Task: estimate the DFT-r2SCAN result for the (113) surface of α-cristobalite SiO2.
Answer: surface energy γ 1.8 J/m^2
In experiments on SiO2 (phase not stated), the mean surface energy is 0.287 J/m² (surface free energy in vacuo).

Task: estimate the r²SCAN+rVV10 result for the (102) surface of HgIn2SnAs4 in I-42m.
Answer: surface energy γ 0.7 J/m^2

Q: What does DFT-r2SCAN give for the (101) surface of Na2CeO3 in C2/c?
A: The surface energy γ is 0.6 J/m^2.

Task: estimate the DFT-r2SCAN result for the (100) surface of V6InGa in P4/mmm (remark: may be polar).
Answer: surface energy γ 2.2 J/m^2

Task: estimate the DFT-r2SCAN result for the (011) surface of RbK2LiGe3Si in P2_12_12_1 (remark: perhaps lowered by a distortion).
Answer: surface energy γ 0.3 J/m^2

Task: estimate the r²SCAN+rVV10 result for the (11-3) surface of Na4MgWO6 in P-1.
Answer: surface energy γ 1.0 J/m^2

Q: What does DFT-r2SCAN give for the (110) surface of Ca5Pm7Tl2Sn2N4 in P2/m?
A: The surface energy γ is 1.0 J/m^2.

Q: What does r²SCAN+rVV10 give for the (10-10) surface of 1T-MoS2 in P-3m1 (remark: perhaps lowered by a distortion)?
A: The surface energy γ is 0.3 J/m^2.

Task: estimate the DFT-r2SCAN result for the (021) surface of Mn2Co3Al in Cmmm.
Answer: surface energy γ 2.2 J/m^2

Q: What does DFT-r2SCAN give for the (010) surface of Ni2Pd16B3 in C2/m?
A: The surface energy γ is 1.7 J/m^2.

Task: estimate the DFT-r2SCAN result for the (321) surface of Mn3Pd in Pm-3n.
Answer: surface energy γ 1.6 J/m^2

Task: estimate the r²SCAN+rVV10 result for the (100) surface of Zr2P4O11F6 in C2/m.
Answer: surface energy γ 0.1 J/m^2

Q: What does r²SCAN+rVV10 give for the (321) surface of AsF5 in I4/m (remark: perhaps lowered by a distortion)?
A: The surface energy γ is 0.3 J/m^2.

Task: estimate the DFT-r2SCAN result for the (100) surface of cristobalite-type BAsO4 in I-4.
Answer: surface energy γ 0.7 J/m^2

Q: What does r²SCAN+D4 give for the (01-18) surface of As2TeSe2 in R-3m (remark: perhaps lowered by a distortion)?
A: The surface energy γ is 0.4 J/m^2.

Task: estimate the r²SCAN+rVV10 result for the (10-10) surface of LiZnIn3Bi4 in R3m.
Answer: surface energy γ 0.5 J/m^2

Q: What does DFT-r2SCAN give for the (100) surface of CaCr2S4 in Pnma?
A: The surface energy γ is 0.7 J/m^2.

Task: estimate the DFT-r2SCAN result for the (22-3) surface of Ca2Y2MnFeZr2O12 in Cc.
Answer: surface energy γ 1.3 J/m^2

Task: estimate the r²SCAN+rVV10 result for the (101) surface of P2O5 in Fdd2 (remark: may be polar).
Answer: surface energy γ 1.1 J/m^2

Task: estimate the DFT-r2SCAN result for the (001) surface of MnPdZn in P4/mmm.
Answer: surface energy γ 1.6 J/m^2

Task: estimate the DFT-r2SCAN result for the (0001) surface of Fe6Ta4O19 in P-31m (remark: may be polar).
Answer: surface energy γ 0.8 J/m^2

Task: estimate the DFT-PBEsol result for the (321) surface of Ti5Ni8Ga3 in Pm-3m (nonmagnetic calculation).
Answer: surface energy γ 2.1 J/m^2

Q: What does DFT-r2SCAN give for the (013) surface of VCo3Pd2 in Pmmm?
A: The surface energy γ is 1.9 J/m^2.

Q: What does DFT-r2SCAN give for the (210) surface of CsCl-type RuSi in Pm-3m?
A: The surface energy γ is 2.0 J/m^2.